Mo_4 cluster on the bare (0001) surface of θ-TaN with Ta as the outermost layer, lowest-energy structure lying parallel to the surface
functional: GGA-PBEsol
smallest Mo-Mo separation within the cluster: 2.38 Å
distance to the nearest surface Ta atom: 2.58 Å
net Bader charge of the cluster: -1.05 e
total Hirshfeld spin moment of the cluster: 0.0 μB
adhesion energy relative to the free cluster frozen in its supported geometry (positive = bound): 15.58 eV

substitutional rhenium on the tungsten sublattice of an unsupported 2H-WSe$_2$ monolayer at 2% tensile biaxial strain
functional: r2SCAN+rVV10
remark: not checked against measurements
neutral-state formation energy with hcp rhenium and body-centred cubic tungsten as the reference phases: 1.48 eV

F at the coincidence interface of Cu(111) with bcc Ta(110), one solute atom per 0.78 nm², matched at 14:10 surface cells, rotated by 10.2°, Ta strained by 3.1% and -2.7%
functional: RPBE
remark: not checked against measurements; an idealized interface, with no sites tried inside the Ta
min E$_{seg}$ vs. substitutional solute in bulk Cu (E$_{seg}$ < 0: segregation favored): -1.51 eV

gas-phase reaction BH2(NEt2) → BH2 + NEt2
functional: ωB97M(2)//PBE0-D3(BJ)
remark: not checked against measurements
DH_298 (bond dissociation enthalpy): 554.5 kJ/mol

gas-phase abstraction Ir(acac)(CO)2 + NH2 → Ir(CH3C(O)CHC(CH2)O)(CO)2 + NH3, acac: acetylacetonate
functional: transition-state theory with Eckart tunneling on PW6B95-D3(BJ)//ωB97X-D3(BJ)
remark: not checked against measurements
log10(k$_∞$/cm³ molecule⁻¹ s⁻¹) at 100 °C: -15.1
log10(k$_∞$/cm³ molecule⁻¹ s⁻¹) at 200 °C: -14.8
log10(k$_∞$/cm³ molecule⁻¹ s⁻¹) at 300 °C: -14.5
log10(k$_∞$/cm³ molecule⁻¹ s⁻¹) at 400 °C: -14.2

amorphous HfO2 with 6.7 OH per nm², reaction O-H* + AlMe2(OiPr) → O-AlMe2* + iPrOH (AlMe2(OiPr) = isopropoxodimethylaluminium), 1.19 nm² cell
functional: optB88-vdW//r2SCAN+rVV10
remark: r2SCAN+rVV10 missed its lab check on barriers; one patch of a glass that a learned potential made
E$_{TS}$ relative to the separated reactants: -2.19 eV

clean NiSi(010) (Pnma setting, b the shortest axis), F atom (in F5W; bonded to W; F-W 1.91 Å; one of 3 alike) of reacted WF6 (split into F5W (on Si) and F (on Si)), at a coverage of 0.89/nm²
functional: RPBE ΔSCF on r2SCAN+rVV10 geometries
remark: not checked against measurements; the thin slab distorts; the surface is metastable, as it has a lower form; other products may be lower
chemical shift of the fluorine 1s binding energy relative to fluorine bonded to tungsten in WF$_6$ vapour, corrected by adding the work function of the adsorbate-free surface: -4.30 eV

N_O in amorphous In-Ga-Zn-O (In:Ga:Zn = 3:2:1), O site, d(O–Ga) = 1.98, 2.11 Å and d(O–In) = 2.12, 2.19 Å in the pristine structure
functional: HSE
remark: a learned potential made the glass; not checked against measurements, and a related check on crystals missed; a single hole may be bound too weakly; one site in one model
trap depth E$_c$ − E$_t$ (0/1+): 1.12 eV
trap depth E$_c$ − E$_t$ (1−/0): 1.03 eV
trap level E$_t$ − E$_v$ (0/1+): 1.29 eV
trap level E$_t$ − E$_v$ (1−/0): 1.38 eV

diamond-cubic Ge in Fd-3m, P on Ge's site next to a vacancy of Ge, at the measured lattice, charge -3, atom: Ge with 5 Ge at 2.50 to 3.22 Å, 2.0 Å from the defect
functional: HSE06 ΔSCF on r2SCAN geometries
remark: such values missed their lab check; one k-point can split like atoms by about 0.3 eV
Ge 2p XPS chemical shift relative to the defect-free host: -1.24 eV

3C-SiC in F$\bar{4}$3m, Rh substitutional on Si, q = +1, defect density 1×10²⁰ cm⁻³, without phonon-carrier scattering
functional: r2SCAN + T-matrix and Boltzmann transport
remark: this method missed its lab check on dopants that give free carriers; the defect's scattering is probably a little low
average phonon-defect scattering rate at 2 THz: 0.74 ns⁻¹
average phonon-defect scattering rate at 3 THz: 7.7 ns⁻¹
average phonon-defect scattering rate at 4 THz: 150 ns⁻¹
average phonon-defect scattering rate at 6 THz: 110 ns⁻¹
average phonon-defect scattering rate at 8 THz: 69 ns⁻¹
average phonon-defect scattering rate at 12 THz: 76 ns⁻¹

amorphous InGaZnO4 of low density (5.24 g/cm³), Zn atom (bonded to 5 O; 3.99 Å from the defect) at an O vacancy (charge 0; the missing O was bonded to 2 In, 1 Ga and 1 Zn; nearest metals Ga at 1.6 Å, Zn at 1.7 Å, In at 2.5 Å, In at 3.2 Å and Ga at 3.8 Å)
functional: HSE06 on r2SCAN geometries
remark: such values missed their lab check; a learned potential made the glass
⁶⁷Zn quadrupole coupling constant (C_Q): 7.6 MHz

RuH$_2$(PF$_3$)$_2$* → RuH(PF$_3$)$_2$* + H* on the Al-terminated RuAl(100) surface
functional: RPBE//rev-vdW-DF2
E$_a$ from the adsorbed reactant: 1.38 eV

freestanding GaS monolayer with one S atom replaced by OH
functional: r2SCAN+rVV10 + SOC
remark: such values missed their lab check
trap level E$_t$ − E$_v$ (0/1+): 1.70 eV
trap depth E$_c$ − E$_t$ (0/1+): 1.10 eV
(+1/0) transition level referenced to vacuum: -4.79 eV
trap level E$_t$ − E$_v$ (1−/0): 1.74 eV
trap depth E$_c$ − E$_t$ (1−/0): 1.06 eV
(0/-1) transition level referenced to vacuum: -4.75 eV

a free-standing (01-11) film of 6 cation layers cut from hexagonal (P-3m1) La2O3, indexed on a 3.9 × 3.9 × 6.1 Å cell, 2×1 cell, with 3 H2O taken up on each face per 55 Å² cell
functional: r2SCAN+rVV10
remark: not checked against measurements; sensitive to the arrangement of H; the k-mesh can miss a band edge
mean electron affinity χ of the two faces, referenced to the bulk conduction band minimum: 1.26 eV

Ga_Ti point defect 4.2 Å beneath the Al-terminated (110) surface of γ-TiAl, indexing convention: 4 atoms per unit cell
functional: r2SCAN+rVV10 on rescaled rev-vdW-DF2 geometries
remark: the same calculation in rev-vdW-DF2 missed its lab check on pure metals; the slab may have a lower magnetic state
substitution energy of Ga for Ti (Ga referenced to gas-phase GaH$_3$ minus 3/2 H$_2$, Ti to solid Ti): -1.48 eV

wurtzite AlN co-doped with Be (4.17% of cation sites) and Ge (4.17% of cation sites), relaxed lattice parameters and positions (zero stress), one Al$_{44}$Be$_2$Ge$_2$N$_{48}$ SQS, no configurational averaging
functional: LDA
remark: the same calculation in r2SCAN+rVV10 missed its lab check
thickness-mode electromechanical coupling coefficient kt²: 7.3 %